Simulation summary

Compound & Space group & Theory & Result \\
\hline
CoCu5Al & I4mm & EAM (force field) & arithmetic mean of the Voigt and Reuss shear moduli 35.01 GPa; Hill-averaged Young's modulus 94.44 GPa; C11 160.3 GPa; C12 47.83 GPa; C13 94.84 GPa; C33 153.5 GPa \\
AgInSTe & Cc & PET-OMat-S+D3(BJ) (machine-learned potential) & arithmetic mean of the Voigt and Reuss shear moduli 13.23 GPa; Hill-averaged Young's modulus 36.17 GPa; Hill-averaged Poisson ratio 0.367; polycrystalline longitudinal elastic wave velocity vl 3.353 km/s; polycrystalline transverse sound velocity 1.538 km/s; θD from elastic constants 169.2 K \\
Ga4Al4AsPSb6 & Cm & PET-OMAD-S (machine-learned potential) & arithmetic mean of the Voigt and Reuss shear moduli 28.30 GPa; Hill-averaged Young's modulus 72.12 GPa; highest Γ-point phonon frequency of the simulation cell 339.6 1/cm; mixing enthalpy with respect to P3m1 Ga2Al2AsSb3 and P3m1 Ga2Al2PSb3 -0.564 meV/atom; Hill-averaged Poisson ratio 0.274; Vickers hardness (empirical model) 4.273 GPa \\
CdZn3Se4 & I-42m & GGA-PBEsol & arithmetic mean of the Voigt and Reuss shear moduli 24.47 GPa; Hill-averaged Young's modulus 64.85 GPa; C11 82.19 GPa; C12 51.99 GPa; C13 51.76 GPa; C33 81.02 GPa \\